First-principles data

Task: estimate the RPBE at r2SCAN's lattice result for the carbon-nitrogen pair (CSi–NSi) in elemental silicon-I (defect charge 0, point group C3v).
Answer: mean distance from N to 3 Si neighbours (for the defect's N, 64-site cell, one k-point) 1.853 Å and mean distance from C to 3 Si neighbours (for the defect's C, 64-site cell, one k-point) 1.900 Å